Calculations on monoclinic ordered Ge0.5Si0.5SSe (C2) with DFT-r2SCAN yield a ΔE_f of -0.50 eV atom⁻¹.
With SCAN, we obtain for TiVC (P4/nmm) a N(E) within ~0.2 eV of E_F of 0.719 states/eV per atom.
Calculations on Na5InO4 (P2/m) with DFT-r2SCAN yield a volumetric mass density of 3.785 g/cm^3, a mean distance to the closest neighbouring atom of 2.215 Å, a unit-cell parameter a of 5.870 Å, a b-axis length of 3.587 Å, a lattice parameter c of 6.125 Å and a β (conventional cell) of 92.06 deg.
Calculations on tetragonal La4IrZn3 (P4/mmm) with rev-vdW-DF2 (remark: doubtful: it includes the strain energy of another functional's geometry) yield a ΔE_f of -0.38 eV atom⁻¹.
Calculations on tetragonal LiBeAs (P4/nmm) ((100) plane strained biaxially by -3%) with r2SCAN+D3(BJ) yield a total energy per atom referenced to zero strain of 13.66 meV per atom and a mean biaxial stress (tension positive) of -5.473 GPa.
Calculations on GaAlN2 (P-4m2) (at 7.5 GPa) with PET-MAD-S 1.6+D3(BJ) (machine-learned potential) yield a mean atomic volume of 10.4 Å3/atom.
Calculations on hexagonal ordered Cu3Sn0.5Ge0.5 (P-6m2) with r2SCAN-L yield a mean atomic volume of 13.6 Å3/atom.
With DFT-HSE06, we obtain for rhombohedral ordered Sn1.5Si0.5Pb3 (R3m) a mean atomic volume of 37.3 Å3/atom.